1. GeO2 (amorphous), reaction Ge-O + HF → Ge-F + H-O of one molecule with one Ge-O bond, at one 1.77 Å bond picked for a low product, with the attacked Ge bonded to 4 O, and the leaving O to 2 Ge at an angle of 114° to the bond, at the transition state: r²SCAN+rVV10 (remark: a learned potential made the glass) Bader charge of the attacked Ge 2.54 e, Bader charge of the leaving O -1.22 e, Bader charge of the molecule's F -0.74 e, Bader charge of the transferred H 0.69 e